DFT results

PET-OMAD-S (machine-learned potential) gives MgAu$_2$SnS$_4$ [I$\bar{4}$] (remark: without LO-TO splitting) a highest zone-center phonon frequency of 334 cm⁻¹.
PET-OMat-S+D3(BJ) (machine-learned potential) predicts that ordered Cs$_{0.75}$Li$_{0.25}$Ge [Pnma] has a shear modulus (Hill average) of 6.46 GPa, a Young's modulus (Hill average) of 16.91 GPa, a Poisson's ratio (Hill average) of 0.309, a longitudinal speed of sound in a polycrystal of 2.357 km/s, a transverse speed of sound in a polycrystal of 1.239 km/s and an elastic Debye temperature of 126.9 K.